{"compound": "Sc in place of Al paired with a vacancy of N at the 180° domain wall on (10-10) in wurtzite AlN", "system": "the zigzag inversion boundary IDB*, charge +1, defect at (0.333, 0.667, 0) and (-0.333, 0.333, 0) of the non-polar parent's cell, one defect per 93 Å² of wall, wall moving held flat", "method": "PBEsol on r²SCAN+rVV10 geometries", "remark": "not checked against measurements; uncorrected for its images' field, which can attract the wall", "overall barrier to wall passage through the defect, lower-barrier direction [eV]": 3.168, "maximum cumulative energy rise as the domain wall passes the defect, harder direction [eV]": 3.199}
{"compound": "polar orthorhombic Pca2₁ Hf₀.₅Zr₀.₅O₂ with Al on an Hf site paired with a vacant O site at the 180° domain wall on (100)", "system": "with the tetragonal pattern kept and the polar layers in register, cations ordered in planes that alternate along c, charge +1, defect at (0, 0, 0) and (0.25, -0.25, -0.25) of the non-polar parent's cell, 3-fold O site, one defect per 51 Å² of wall, wall moving with oxygen staying in its cation tetrahedron", "method": "PBEsol on r²SCAN+rVV10 geometries", "remark": "not checked against measurements; the wall slides freely from some places; the fixed cell favours places midway through a step; depends on the cell's width; uncorrected for its images' field, which can attract the wall", "overall barrier to wall passage through the defect, lower-barrier direction [eV]": 0.695, "maximum cumulative energy rise as the domain wall passes the defect, harder direction [eV]": 1.072}